Computed values

* L12 Rh3Sc, r2SCAN-relaxed structure: HSE06 ρ₀ × λ, isotropic constant electron mean free path 7.83 ×10⁻¹⁶ Ω m²
* cubic La3Se4 [#220], r2SCAN-relaxed structure: LAK (remark: without dispersion, so weakly bound layers or chains may lie too far apart) ρ₀ × λ, isotropic constant electron mean free path 25.8 ×10⁻¹⁶ Ω m²
* Heusler LiPd2Ge [Fm-3m], r2SCAN structure: PBEsol (remark: the lattice has imaginary phonons at 295 K in one or more functionals) ρ₀ × λ, isotropic constant electron mean free path 7.88 ×10⁻¹⁶ Ω m²
* Cs [P63/mmc], r2SCAN structure: LAK ρ₀λ product along a (constant mean free path approximation) 32.0 ×10⁻¹⁶ Ω m², product of bulk resistivity and electron mean free path for current along c, with constant mean free path 31.7 ×10⁻¹⁶ Ω m², ρ0λ from the directionally averaged conductivity in the constant-mean-free-path approximation 31.9 ×10⁻¹⁶ Ω m²
* orthorhombic In4NiCa [#63], r2SCAN cell and atomic positions, with b > c > a: r2SCAN+SOC ρ₀λ product along a (constant mean free path approximation) 12.4 ×10⁻¹⁶ Ω m², ρ₀λ product along b (constant mean free path approximation) 22.1 ×10⁻¹⁶ Ω m², product of bulk resistivity and electron mean free path for current along c, with constant mean free path 17.4 ×10⁻¹⁶ Ω m², ρ0λ from the directionally averaged conductivity in the constant-mean-free-path approximation 16.3 ×10⁻¹⁶ Ω m²
* Y3GaC [Pm-3m], r2SCAN structure: r²SCAN (remark: its Fermi surface is small, so slight doping could change this greatly) ρ₀ × λ, isotropic constant electron mean free path 297 ×10⁻¹⁶ Ω m²
* cubic Ga2PtLi [#225]: LAK (remark: not checked against measurements) ρ₀ × λ, isotropic constant electron mean free path 10.2 ×10⁻¹⁶ Ω m²
* orthorhombic Al2BaGe2 [#62], relaxed using the r2SCAN functional, b the shortest axis and c the longest: PBEsol ρ₀λ product along a (constant mean free path approximation) 141 ×10⁻¹⁶ Ω m², ρ₀λ product along b (constant mean free path approximation) 75.7 ×10⁻¹⁶ Ω m², product of bulk resistivity and electron mean free path for current along c, with constant mean free path 247 ×10⁻¹⁶ Ω m², ρ0λ from the directionally averaged conductivity in the constant-mean-free-path approximation 123 ×10⁻¹⁶ Ω m²